Calculated properties

Compound  Symmetry  Method  Remark  Magnetization M [μB/atom]  measured
LiCa2LuO4  Fmm2  r2SCAN meta-GGA  -  0.0  -
L21 Fe2CoGa  Fm-3m  DFT (PBE)  -  1.5  saturation moment per atom = 1.27 μB (L2_1)
RbBiSi2O6  C2  r2SCAN meta-GGA  -  0.0  -
GdSb2O4I  P4/mmm  r2SCAN meta-GGA  -  0.0  -
TiNi3  I4/mmm  r2SCAN meta-GGA  -  0.0  -
K4BeP2  R-3m  HSEsol  -  0.0  -
Cs2ScInI6  Fm-3m  r2SCAN+rVV10  -  0.0  -
BaRhN  P6_3/mmc  r2SCAN+rVV10  -  0.0  -
Li2CaBeN2  P-421m  r2SCAN meta-GGA  -  0.0  -
LiMn4GaAs4  I-42m  r2SCAN meta-GGA  -  0.0  -
KCoS2  I-42d  r2SCAN meta-GGA  -  0.0  -
Li2Au2Si  C2/m  r2SCAN meta-GGA  -  0.0  -
Cu5O2(SeO3)2Cl2  P-1  r2SCAN+rVV10  -  0.0  -
KSmS2  R-3m  r2SCAN+rVV10  4f moments left out  0.0  -
MgTi2CrPd2  P4/mmm  r2SCAN meta-GGA  -  0.1  -
NbFe4Al5  C2/m  DFT (PBEsol)  -  0.0  -